Simulation summary

formula & symmetry & functional & result \\
\hline
AgCrO$_{4}$ & Pnma, no. 62 & r2SCAN+U & net magnetization 0.00 μB/atom \\
Re3C2 & P63/mmc & r2SCAN meta-GGA & net magnetization 0.00 μB/atom \\
Fr2Sr2Ta3O10 & I4/mmm & r2SCAN+rVV10 & rigidity modulus 55 GPa; Young's modulus E 136 GPa \\
InLiPtTh & F-43m, no. 216 & r2SCAN meta-GGA & net magnetization 0.00 μB/atom \\
ScV5C5 & P2/m & r2SCAN meta-GGA & rigidity modulus 168 GPa; Young's modulus E 402 GPa \\
(02-21)-oriented AlOsRu$_{6}$Zr$_{6}$ surface & R-3, no. 148 & r2SCAN meta-GGA & γ$_{surf}$ 2.55 J/m² \\
CaFKS & Pnma, no. 62 & r2SCAN meta-GGA & mass density 2.21 g/cm³; energy above the convex hull of competing phases 96 meV/atom; cohesion energy 4.29 eV atom⁻¹ \\
TaBO4 & I41/amd & G0W0 with the Bethe-Salpeter equation (from r2SCAN) & theoretical optical bandgap at the G0W0/BSE level 4.99 eV; theoretical exciton binding energy E$_{b}$ accounted for in the optical band gap 0.64 eV \\